- NbTi7Mg31CuN32 (P1, no. 1): DFT-r2SCAN lowest exciton binding energy including phonon screening 0.0561 eV, ground-state exciton radius with lattice screening 9.6 angstrom, relative reduction in binding energy of the lowest exciton (direct or indirect) due to ionic screening 74 %, ħω_ph at 90% of cumulative ionic screening 100 meV